ZnCd2F2Br4 (space group Pmmm, orthorhombic); PBEsol; conduction-band effective mass: 0.27 m0
Al6P3As2Sb (space group P3m1); rSCAN; conduction-band effective mass: 0.37 m0
cesium manganese chloride CsMnCl3 (space group R-3m, rhombohedral), uniaxial strain ∥ [1-100]: -3%; PBEsol (remark: not the ground state); conduction-band effective mass: 1.40 m0
ScGe2SbTe5 (space group P3m1), -0.5% uniaxial strain along [11-20]; rev-vdW-DF2 (remark: doubtful); conduction-band effective mass: 0.19 m0
InAlPAs (space group Pmm2), +2% uniaxial strain along [100], other dimensions held; PBEsol+D3(BJ); conduction-band effective mass: 0.09 m0
ScGe2SbSe5 (space group P3m1, trigonal); rev-vdW-DF2 (remark: doubtful); conduction-band effective mass: 0.58 m0
silver tantalum oxide AgTaO3 (space group R-3c, rhombohedral), uniaxial strain ∥ [1-100]: +4.5%; LDA (remark: doubtful); conduction-band effective mass: 0.44 m0
Ag3BO3 (space group R-3c, rhombohedral), biaxially strained by +1.5% in the (0001) plane; PBE; conduction-band effective mass: 0.57 m0
TiSiC2 (space group P3m1, trigonal), biaxially strained by +2.4% in the (0001) plane; RPBE; conduction-band effective mass: 0.31 m0
Mg2PbSe2S (space group Cmc21); r2SCAN; conduction-band effective mass: 0.95 m0
Ti2SiGeO8 (space group Immm, orthorhombic), biaxially strained by +1.5% in the (001) plane, cell otherwise fixed; r2SCAN; conduction-band effective mass: 0.71 m0
Sn3SSe5 (space group R3, rhombohedral); LAK; conduction-band effective mass: 0.31 m0